formula & space group & system & method & remark & result \\
\hline
cubic BN (F-43m) with Si on 1.56% of the N sites (1.3×10²¹ cm⁻³) & - & periodic array of neutral dopants, at the undoped r2SCAN lattice, site symmetry 3m, no spin-orbit coupling & HSE06 on r²SCAN geometries & not checked against measurements; another form is close in energy, and other methods may prefer it & calculated band center of the lowest spin-minority impurity band in the band gap, measured from the valence band maximum 1.74 eV; calculated bottom of the lowest minority-spin impurity band in the gap, above the valence band edge 1.51 eV; calculated top of the lowest impurity band in the minority-spin channel in the band gap, measured from the valence band maximum 1.97 eV; occupancy of the lowest minority-spin impurity band in the band gap 100 %; Si-projected weight of the lowest spin-minority gap impurity band 27 %; weight of the lowest minority-spin in-gap impurity band on the atoms neighboring Si 33 % \\
bixbyite indium(III) oxide & - & gallium–molybdenum defect pair (Ga$_{In}$–Mo$_{In}$), charge +3, on the In site with 6 O at 2.13 to 2.23 Å, atom: Mo with 6 O at 1.81 to 2.17 Å, part of the defect & HSE06 ΔSCF on r²SCAN geometries & such values missed their lab check, which had only other elements & Mo 3d core-level shift with respect to Mo_In in the +3 charge state -0.11 eV \\
TiC (titanium monocarbide) & Fm-3m & interstitial cadmium diffusion & r2SCAN meta-GGA & - & QTAIM (Bader) net atomic charge of Cd at the saddle point 0.40 e; magnetic moment of Cd at the transition state 0 μB; relaxation volume ΔV$_{rel}$ at the transition state 27.8 Å^3; d$_{min}$(Cd-C) at the TS 1.98 angstrom; d$_{min}$(Cd-Ti) at the TS 2.26 angstrom \\
amorphous In-Ga-O with In:Ga = 1:1 & - & In atom (bonded to 5 O; 3.99 Å from the defect) at an O vacancy holding two H (charge +2; as one H on metal and a hydroxyl; the missing O was bonded to 3 Ga; nearest metals Ga at 1.9 Å, Ga at 2.0 Å, Ga at 2.4 Å, In at 3.3 Å and Ga at 3.3 Å) & HSE06 on r²SCAN geometries & such values missed their lab check, which had only other elements; a learned potential made the glass & ¹¹⁵In quadrupolar coupling constant C_Q -183 MHz \\
antipolar Pbca HfO$_{2}$ (100) slab in vacuum (6 cation layers) & - & planes indexed in a 10.0 Å × 5.2 Å × 5.0 Å cell, peroxide-type O adatom coverage of 2 per 26 Å² cell on each face & HSE06 on r²SCAN+rVV10 geometries & not checked against measurements; the bare film is only metastable & ΔE per O added as peroxide (from bare film + O$_{2}$, ΔE < 0 favourable) 0.302 eV; change in ionization potential relative to the bare film (from the bulk VBM, averaged over both surfaces) 1.17 eV \\
CoSi growth by thermal ALD from cobalt acetylacetonate, Co(acac)2, followed by Si$_{2}$Cl$_{6}$ and finally H$_{2}$ on a CoSi(100) surface terminated by both Co and Si & - & doses: 10 Pa for 2 s then 100 Pa for 10 s then 100 Pa for 10 s, with 5 s purges, acac: acetylacetonate & a mean-field microkinetic model on rev-vdW-DF2 (worse than guessing on published processes) & this model missed its lab check; growth from the precursor alone may be false; the model has no sink for the precursor's carbon, so any that stays limits growth; some by-products' volatility is assumed; no growth of CoSi, with solid SiO2 favoured; that may be false, as this functional puts deposition too far uphill; not yet steady & net Co deposition per ALD cycle at 100 °C 0.0099 atoms/nm²; net Si deposition per ALD cycle at 100 °C 0.0099 atoms/nm² \\
gas-phase WH$_{2}$(O)F$_{2}$ + BH$_{3}$ ligand-exchange product complex before dissociation into WH$_{3}$(O)F and BH$_{2}$F & - & spin singlet & ωB97X-V & - & d(B–F) for the bond formed by the reaction 1.35 angstrom; Mayer bond order of the B–F bond formed in the reaction 1.16 \\
Si–N bond rupture upon H$_{3}$PO$_{4}$ attack on the silicon nitride model compound SiF$_{3}$-NHSiH$_{3}$ in aqueous media & - & 1 extra explicit H2O, etchant concentration 1 mol/L, stepwise via adduct & ωB97M-V/SMD//B3LYP-D4 & this method missed its lab check & electronic energy ΔE of the prereaction complex referenced to the free reactants -29.3 kJ mol⁻¹; electronic energy of the first transition state (Si-O bond formation) relative to the separated reactants -30.8 kJ mol⁻¹; relative electronic energy of the first intermediate (adduct, separated reactants = 0) -51.8 kJ mol⁻¹; electronic energy of the hydrogen-transfer transition state (TS2) referenced to the infinitely separated reactants -37.9 kJ mol⁻¹; electronic energy of the second intermediate (adduct) relative to the isolated reactants -77.8 kJ mol⁻¹; TS3 electronic energy referenced to the free reactants (Si-O bond-forming step) -70.1 kJ mol⁻¹ \\